Q: What does DFT-PBE give for LT-GePtTi?
A: The static relative permittivity is 25.0.

Q: What does PBE+D3(BJ) give for ordered InSe0.75S0.25 (Cm) ((100)-plane biaxial strain: -3%)?
A: The hole effective mass (harmonic mean over directions) is 0.251 m_e, the elastic strain energy is 13.51 meV/atom and the average in-plane stress (tensile positive) is -2.623 GPa.